DFT results

Ca2PtAl3 (space group R-3m), neutral C interstitial, 24-atom cell by MS-B86bl -> D(E) averaged from about 0.4 eV below to about 0.4 eV above EF 0.426 states/eV per atom
Ba3Fe2O5Te (space group P4/mmm) by PBEsol (remark: not the ground state; doubtful: it relaxed to a cell whose proportions differ from the given one's by over 8%) -> D(E) averaged from about 0.4 eV below to about 0.4 eV above EF 0.468 states/eV per atom, degree of spin polarisation around EF -22.56 %, highest spin magnetic moment among all atomic sites 3.209 μ_B
Ag2TlAsS4 (space group I222) by MACE-MPA-0 (machine-learned potential) (remark: doubtful: it relaxed to a cell whose proportions differ from the given one's by over 8%) -> volume 24.8 Å3/atom
ordered CoPTe₀.₂₅Se₀.₇₅ (space group No. 7) by SevenNet-0 (machine-learned potential) -> formation energy from the elements -0.44 eV/atom